DFT results

Formula, Symmetry, System, Theory, Minimum optical phonon frequency ω_min at the Γ point (imaginary modes negative) [1/cm]
TaIr5, Cmmm, "(001) biaxial strain, ε = +0.75%", DFT-r2SCAN, 111.6